Calculated properties

Formula; System; Functional; Remark; avg. O-Mo ICOHP (added O bonded to 3 Mo, ≥1 of them over 0.6 Å above it) [eV]; Average ICOBI-derived bond order between added O and its bonded Mo neighbors (3 in all, at least one more than 0.6 Å above it)
monolayer MoS2, after replacing 2.9 S per nm² by 2 O each; 1.40 nm² cell; r2SCAN+rVV10; "a rebuilt layer, which a real surface needn't reach; from a provisional projection; this coverage is unstable against its neighbours, or a lower structure was missed"; -3.85; 0.54